With HSE06, we obtain for a neutral I vacancy in Cs2TeI4 (I4/mmm) (28-atom cell) a calculated widest band gap in the vicinity of the Fermi level of 1.517 eV, a calculated gap between the highest occupied and lowest unoccupied levels of 1.517 eV, a total spin moment per cell of 1 μB and a maximum spin magnetic moment on a single atom of 0.472 μB.
With HISS, we obtain for a two-dimensional (2D) nanosheet of InGeS<sub>3</sub> a calculated widest band gap in the vicinity of the Fermi level of 3.047 eV and a calculated gap between the highest occupied and lowest unoccupied levels of 3.047 eV.
With HSE06, we obtain for monoclinic OsClBr<sub>3</sub> (Cc) a calculated widest band gap in the vicinity of the Fermi level of 0.917 eV, a calculated gap between the highest occupied and lowest unoccupied levels of 0.917 eV and a maximum spin magnetic moment on a single atom of 1.501 μB.
Calculations on Ti2Fe3As2 (R3m) with HSE06 yield a calculated widest band gap in the vicinity of the Fermi level of 1.726 eV and a calculated gap between the highest occupied and lowest unoccupied levels of 1.726 eV.
Calculations on neutral H<sub>i</sub> in orthorhombic Sr<sub>2</sub>PtH<sub>6</sub> (Cmce) (36-atom cell) with MGGAC (remark: doubtful) yield a calculated widest band gap in the vicinity of the Fermi level of 0.636 eV.
With DSH, we obtain for Na2ZrGe2SO6 (P-1) (middle pair) a calculated widest band gap in the vicinity of the Fermi level of 6.021 eV and a calculated gap between the highest occupied and lowest unoccupied levels of 6.021 eV.
With r2SCAN, we obtain for neutral V<sub>Cd</sub> (site 2 of 4) in monoclinic ordered Cd<sub>0.8</sub>Zn<sub>0.2</sub>S<sub>0.6</sub>Se<sub>0.4</sub> (Cm) (30-atom cell) a calculated widest band gap in the vicinity of the Fermi level of 1.378 eV and a calculated gap between the highest occupied and lowest unoccupied levels of 1.378 eV.
Calculations on monoclinic Ga<sub>3</sub>Al<sub>4</sub>N<sub>7</sub> (Cm) with GW (G0W0 from r2SCAN) yield a calculated widest band gap in the vicinity of the Fermi level of 4.512 eV and a calculated gap between the highest occupied and lowest unoccupied levels of 4.512 eV.
Calculations on neutral V<sub>Te</sub> (site 2 of 6) in rhombohedral Mg<sub>2</sub>Zn<sub>5</sub>STe<sub>6</sub> (R3m) (42-atom cell) with HSE06 yield a calculated widest band gap in the vicinity of the Fermi level of 2.183 eV and a calculated gap between the highest occupied and lowest unoccupied levels of 2.183 eV.
Calculations on cubic NaLuPd<sub>6</sub>O<sub>8</sub> (Pm-3) with HISS yield a calculated widest band gap in the vicinity of the Fermi level of 1.622 eV and a calculated gap between the highest occupied and lowest unoccupied levels of 1.622 eV.
When undoped Cu2ZnSiS4 (orthorhombic, wurtzite-derived, Pmn21) is measured, the band gap is 3.04 eV. Calculations on Cd substituting for Cu (site 2 of 2) in Cu2ZnSiS4 (Pc) (1 in 8) with PBEsol yield a calculated widest band gap in the vicinity of the Fermi level of 1.384 eV and a calculated gap between the highest occupied and lowest unoccupied levels of 0.000 eV.
With r2SCAN, we obtain for In<sub>Pb</sub> in orthorhombic PbCd<sub>2</sub>Te<sub>3</sub> (Pmn2<sub>1</sub>) (1 in 4) a calculated widest band gap in the vicinity of the Fermi level of 0.549 eV and a calculated gap between the highest occupied and lowest unoccupied levels of 0.000 eV.
With DD-RSH-CAM, we obtain for Bi<sub>Te</sub> (site 2 of 2) in rhombohedral TaTe<sub>2</sub>H (R3m) (1 in 32) a calculated widest band gap in the vicinity of the Fermi level of 1.004 eV, a total spin moment per cell of 1 μB and a maximum spin magnetic moment on a single atom of 0.170 μB.
Calculations on N substituting for O (site 1 of 3) in AlHfNbO6 (P42nm) (4.17% N) with SOGGA (remark: doubtful) yield a calculated widest band gap in the vicinity of the Fermi level of 1.321 eV.
Calculations on monoclinic ordered In<sub>0.625</sub>Al<sub>0.375</sub>P<sub>0.375</sub>As<sub>0.625</sub> (Pm) with HSE06 yield a calculated widest band gap in the vicinity of the Fermi level of 1.518 eV and a calculated gap between the highest occupied and lowest unoccupied levels of 1.518 eV.
With B3PW91, we obtain for neutral V<sub>Se</sub> (site 6 of 6) in monoclinic ordered W<sub>0.25</sub>Mo<sub>0.75</sub>Se<sub>1.5</sub>Te<sub>0.5</sub> (Cm) (24-atom cell) a calculated widest band gap in the vicinity of the Fermi level of 1.169 eV and a calculated gap between the highest occupied and lowest unoccupied levels of 1.169 eV.